tetragonal Ni5Pt2Fe [P4/mmm] | WC | near-Fermi-level density of states (DOS, window half-width ≈ 0.4 eV): 1.260 states/eV per atom | spin polarization around the Fermi energy: -39.44 % | highest spin magnetic moment among all atomic sites: 2.890 μB